First-principles data

When an In atom (bonded to 6 O; 3.16 Å from the defect) at interstitial H (charge -1; as H on metal; nearest metals In at 1.8 Å, In at 2.1 Å, Zn at 2.6 Å, Ga at 3.1 Å and In at 3.2 Å) in amorphous In-Ga-Zn oxide (In:Ga:Zn = 3:1:2) is calculated with DFT (r2SCAN) (remark: such values missed their lab check, which had only other elements; a learned potential made the glass; usually not the lowest form at this charge), the ¹¹⁵In NQCC (C_Q) is 133 MHz and the electric field gradient asymmetry parameter is 0.79.
We ran DFT (r2SCAN) on the Σ21 (111) twist grain boundary in diamond-cubic Ge (remark: not checked against measurements) and found that its σ_GB (grain boundary energy) is 0.528 J/m^2 and its excess volume per unit area is 0.17 angstrom.
When the product complex that precedes separation into CH3OH and SiF(OSiH3)3 in the vapor-phase HF + Si(OCH3)(OSiH3)3 reaction (singlet; second reactant: a molecular model of a methoxy group; surface modeled: silica) is calculated with ωB97X-D3(BJ), the Si-F internuclear distance for the bond formed in going from reactants to products is 1.60 angstrom and the Mayer bond index of the Si-F bond that the reaction creates is 1.11.
We ran B2GP-PLYP-D3(BJ)//ωB97X-D3(BJ) on the gas-phase fragmentation of Ge(SiH3) into atomic germanium and SiH3 (remark: not checked against measurements; an atom's spin-orbit lowering may be too small) and found that its bond strength (BDE, 0 K) is 2.35 eV.
When one CH4 molecule in amorphous SiO2 (at one cell's bottleneck, in a ring of 9 Si and 9 O atoms, centred 2.05 Å from the nearest atom of the undisturbed glass, closest contact H to O 1.96 Å, at the transition state) is calculated with r²SCAN+rVV10 (remark: a learned potential made the glass), the 7th largest harmonic wavenumber of the guest species with the host immobilized is 1360 cm⁻¹, the 8th largest harmonic wavenumber of the guest species with the host immobilized is 1340 cm⁻¹, the 9th largest harmonic wavenumber of the guest species with the host immobilized is 1320 cm⁻¹, the 10th largest harmonic wavenumber of the guest species with the host immobilized is 450 cm⁻¹, the 11th largest harmonic wavenumber of the guest species with the host immobilized is 430 cm⁻¹ and the 12th largest harmonic wavenumber of the guest species with the host immobilized is 370 cm⁻¹.
When La_Ga in zinc-blende GaSb in F-43m is calculated with DD-RSH-CAM, the closest lanthanum–antimony distance, charge state +2 is 3.09 angstrom, the Δr(La) from the lattice site, q = +2 is 1.40 angstrom, the closest lanthanum–antimony distance, charge state 0 is 2.97 angstrom and the Δr(La) from the lattice site, q = 0 is 1.69 angstrom.
We ran r²SCAN+rVV10 on the 180° domain wall on the (110) plane in tetragonal KNbO3 (ε_11 = ε_22 = -1%, P ∥ x_3) (remark: not checked against measurements) and found that its domain wall energy is 19.4 mJ/m², its ΔP between the adjacent domains is 90.5 μC cm⁻², its expansion normal to the domain wall is 1 pm and its largest Bloch-like polar displacement in the wall is 0.000 Å.
We ran DFT (PBEsol) on the Sc-site vacancy at the Al/Sc-terminated (211) facet of Al3Sc (L1_2) (ideal surface with the energetically preferred termination) (remark: not checked against measurements) and found that its E_form^eff (T = 300 °C, vs. bulk crystal at exact stoichiometry) is 0.57 eV.
When an O atom (bonded to 3 Al at 1.72 to 1.89 Å; 3.7 Å from the defect's centre; 2.9 Å into the amorphous Al2O3 from the interface at the Ga face (0001) of GaN) at an O vacancy (charge 0; 2.7 Å into the amorphous Al2O3 from the interface at the Ga face (0001) of GaN) in a stack of Al2O3 film on the GaN(0001) substrate is calculated with PBEsol ΔSCF on HSE06 geometries (remark: atoms' shifts narrowly missed their lab check; one small model of the interface; the glass has partly ordered), the O 1s XPS peak shift toward higher binding energy from the average position inside the amorphous Al2O3 before the defect is introduced is -0.65 eV, the initial-state contribution to the O 1s core-level shift relative to the mean line position inside defect-free amorphous Al2O3 is -0.62 eV and the O 1s CLS, screening part (ref. mean line inside defect-free a-Al2O3) is -0.03 eV.
We ran rev-vdW-DF2 on CH3CC adsorbed on Ru(0001) with an O precoverage of 9.8 nm⁻² (cell cross-section 1.02 nm^2) and found that its minimum bond length from adsorbed-species carbon to surface ruthenium is 1.94 angstrom, its longest carbon-carbon bond length in the adsorbate is 1.48 angstrom and its r(C–H) within the adsorbate is 1.10 angstrom.
We ran r²SCAN + a wind-force scattering model on the jump of one host Al atom into a neighboring Al vacancy in Al6Re in Cmcm (2.74 Å jump with fractional vector -0.36, 0, 0, from the 8g Al site to an equivalent one) (remark: this method missed its lab check; its sign is often wrong in transition metals) and found that its wind effective charge–resistivity product K for current along the hop direction (negative if the atom is pushed with the electrons) is 113 μΩ cm.
When O interstitial in amorphous In-Ga-Zn-O (In:Ga:Zn = 1:3:6) (charge 0, as a peroxide ion, with O bonded to Ga at 2.25 Å, In at 2.27 Å, and O bonded to Ga at 1.92 Å, Zn at 2.03 Å, Zn at 2.27 Å) is calculated with DFT (r2SCAN) (remark: a learned potential made the glass), the interatomic distance in the O–O bond is 1.501 angstrom, the highest harmonic vibrational frequency of the defect atoms (host fixed) is 808 cm⁻¹ and the avg. Bader charge per atom of that O is -0.73 e.